Q: What does DFT-r2SCAN give for Sn₂GeSeTe₂ (No. 156) (-3% biaxial strain in the (0001) plane)?
A: The energy relative to the unstrained cell is 12.54 meV/atom and the mean in-plane stress, positive in tension is -2.202 GPa.

Q: What does MACE-MPA-0 (machine-learned potential) give for SrPbMo2O8 (I-4) (-0.8% uniaxial strain along [001])?
A: The energy relative to the unstrained cell is 0.200 meV/atom and the uniaxial stress, positive in tension is -0.507 GPa.

Task: estimate the DFT-PBEsol result for the indium gallium aluminum antimonide InGa₄Al₂Sb₇ (No. 160) (-3% biaxial strain in the (0001) plane).
Answer: energy relative to the unstrained cell 19.82 meV/atom and mean in-plane stress, positive in tension -3.675 GPa

Q: What does PET-OMat-S (machine-learned potential) give for the barium titanium tin oxide Ba₂TiSnO₆ (No. 123) (+1.5% uniaxial strain along [001])?
A: The energy relative to the unstrained cell is 1.927 meV/atom and the uniaxial stress, positive in tension is 2.944 GPa.

Q: What does PET-OMat-S (machine-learned potential) give for intermetallic PdCo₂Pt₅Ni₂ (No. 10) (-2% uniaxial strain along [100])?
A: The energy relative to the unstrained cell is 4.151 meV/atom and the uniaxial stress, positive in tension is -4.841 GPa.

Task: estimate the DFT-PBEsol result for the gallium aluminum phosphide GaAl₂P₃ (No. 156) (+0.8% uniaxial strain along [0001]).
Answer: energy relative to the unstrained cell 0.578 meV/atom and uniaxial stress, positive in tension 1.196 GPa

Q: What does DFT-r2SCAN give for ordered Mo₀.₅W₀.₅Si₂ (No. 129) (+2% biaxial strain in the (001) plane, other dimensions held) (remark: doubtful)?
A: The energy relative to the unstrained cell is 17.37 meV/atom.

Task: estimate the MACE-MPA-0 (machine-learned potential) result for Ga₅Al₂P₃Sb₄ (No. 160) (+1% biaxial strain in the (0001) plane).
Answer: energy relative to the unstrained cell 1.929 meV/atom and mean in-plane stress, positive in tension 1.191 GPa

Q: What does GFN1-xTB (tight binding) give for Pb₄SnSe₃Te₂ (No. 107) (+2% biaxial strain in the (001) plane)?
A: The energy relative to the unstrained cell is 18.74 meV/atom and the mean in-plane stress, positive in tension is 5.292 GPa.

Q: What does PET-OMat-S (machine-learned potential) give for the molybdenum ruthenium iridium oxide MoRuIrO₆ (No. 156) (-2.4% biaxial strain in the (0001) plane)?
A: The energy relative to the unstrained cell is 14.79 meV/atom and the mean in-plane stress, positive in tension is -9.639 GPa.

Q: What does optPBE-vdW give for B20 cobalt monogermanide (+0.75% biaxial strain in the (111) plane)?
A: The energy relative to the unstrained cell is 1.105 meV/atom and the mean in-plane stress, positive in tension is 1.946 GPa.

Task: estimate the DFT-r2SCAN result for MnFe2Ni (P4/mmm) (+1.6% biaxial strain in the (001) plane, other dimensions held) (remark: doubtful).
Answer: energy relative to the unstrained cell 6.044 meV/atom and mean in-plane stress, positive in tension 4.659 GPa

Task: estimate the r2SCAN+D3(BJ)-ATM result for C₆H₉N₃S₂ (No. 4) (+2.4% biaxial strain in the (001) plane, other dimensions held).
Answer: energy relative to the unstrained cell 0.539 meV/atom and mean in-plane stress, positive in tension 0.325 GPa

Task: estimate the DFT-r2SCAN result for the gallium tantalum niobium oxide Ga₄TaNb₃O₁₆ (No. 5) (-1.2% uniaxial strain along [001]).
Answer: energy relative to the unstrained cell 1.429 meV/atom and uniaxial stress, positive in tension -3.389 GPa

Q: What does SevenNet-0 (machine-learned potential) give for intermetallic LaCdIn₂Al₄ (No. 123) (+3% uniaxial strain along [110], other dimensions held)?
A: The energy relative to the unstrained cell is 2.590 meV/atom and the uniaxial stress, positive in tension is 1.125 GPa.

Task: estimate the PET-OMat-S (machine-learned potential) result for half-Heusler MgCuSb (No. 216) (-1.5% biaxial strain in the (001) plane).
Answer: energy relative to the unstrained cell 3.138 meV/atom and mean in-plane stress, positive in tension -1.664 GPa

Q: What does PET-OMAD-S (machine-learned potential) give for Bi₂GeO₅ (No. 36) (+2% biaxial strain in the (100) plane)?
A: The energy relative to the unstrained cell is 3.542 meV/atom and the mean in-plane stress, positive in tension is 1.895 GPa.

Task: estimate the DFT-r2SCAN result for AgBC4PN3 (R3m) (-1.2% uniaxial strain along [11-20]).
Answer: energy relative to the unstrained cell 0.119 meV/atom and uniaxial stress, positive in tension -0.110 GPa

Task: estimate the DFT-r2SCAN result for a 2D sheet of ordered Hf₀.₇₅Ti₀.₂₅S₂ (+1.5% biaxial strain in its plane).
Answer: energy relative to the unstrained cell 5.259 meV/atom and mean in-plane stress, positive in tension 1.458 N/m

Q: What does DFT-r2SCAN give for Be₄Zn₂Se₅Te (No. 156) (+0.5% biaxial strain in the (0001) plane)?
A: The energy relative to the unstrained cell is 0.445 meV/atom and the mean in-plane stress, positive in tension is 0.777 GPa.

Task: estimate the DFT-PBEsol result for In₅GaP₄Sb₂ (No. 8) (-1.6% biaxial strain in the (001) plane).
Answer: energy relative to the unstrained cell 4.393 meV/atom and mean in-plane stress, positive in tension -1.621 GPa

Q: What does DFT-r2SCAN give for Hf2NiCu3AlGa (P3m1) (+2.25% biaxial strain in the (0001) plane) (remark: doubtful)?
A: The energy relative to the unstrained cell is 13.66 meV/atom.

Task: estimate the SevenNet-0 (machine-learned potential) result for Li₆PO₅Br (No. 216) (+1.5% biaxial strain in the (001) plane, other dimensions held).
Answer: energy relative to the unstrained cell 2.005 meV/atom and mean in-plane stress, positive in tension 1.815 GPa

Q: What does MACE-MPA-0 (machine-learned potential) give for diniobium carbide (No. 164) (+1% biaxial strain in the (11-20) plane)?
A: The energy relative to the unstrained cell is 3.341 meV/atom and the mean in-plane stress, positive in tension is 3.728 GPa.